First-principles data

ZrV2W3Si3 (zirconium vanadium tungsten silicide) in Amm2 by PET-OMat-S (machine-learned potential) -> average volume per atom 15 Å^3/atom
KWO3 (potassium tungsten oxide) in Pm-3m by r2SCAN -> average volume per atom 12 Å^3/atom
NbCrGe in P-62m by PBEsol -> average volume per atom 14 Å^3/atom
HfZrW3Ti3Si8 in Pmm2 by PET-MAD-S 1.6 (machine-learned potential) (remark: doubtful: it relaxed to a cell whose proportions differ from the given one's by over 8%) -> average volume per atom 16 Å^3/atom